Y8GeSe3S4 (R-3m) / r²SCAN / ρ × λ (worst axis): 27.1 ×10⁻¹⁶ Ω m²
PtNa2O3 (Fddd) / r²SCAN + SOC / spin splitting ΔE_VB: 0.00 meV / valence-band spin-splitting strength α_v: 0.00 eV Å / spin-orbit-induced spin splitting in the conduction band: 0.00 meV / spin-splitting parameter α of the conduction band: 0.00 eV Å
Sn2Ag5Ca (Immm) / r²SCAN / ε_2^inter(0.5 eV): 47 / ε_2^inter(0.75 eV): 39 / ε_2^inter(1 eV): 26 / ε_2^inter(1.25 eV): 22 / ε_2^inter(1.5 eV): 19 / ε_2^inter(2 eV): 14
Tl2Ca2USe6 (C2/m) / HSE / calculated direct band gap: 2.01 eV / calculated E_gap with SO coupling: 1.65 eV / calculated lowest direct bandgap including spin-orbit interaction: 1.69 eV
Ag4CuY5 (P4/mmm) / r²SCAN / plasma frequency: 4.68 eV / Fermi velocity v_F (rms): 5.94 ×10⁵ m/s / product of resistivity and mean free path: 13.8 ×10⁻¹⁶ Ω m² / minimum unscreened plasma frequency: 4.31 eV / maximum plasma frequency: 4.86 eV / resistivity–mean free path product along the best axis: 12.3 ×10⁻¹⁶ Ω m²
PaTlLiSe3 (P21/m) / r²SCAN+rVV10 / energy above the hull (EAH): 38 meV/atom / E_coh: 4.43 eV per atom / density ρ: 6.62 g/cm^3 / formation enthalpy with spin-orbit coupling: -1.242 eV per atom
AgPt2Pd (R-3m) / r²SCAN / g(E_F): 0.92 per eV per atom
Cu4NiY5 (P4/mmm) / r²SCAN / Bader partial charge averaged over Y sites: 1.50 e / Bader partial charge averaged over Ni sites: -1.60 e / Bader partial charge averaged over Cu sites: -1.48 e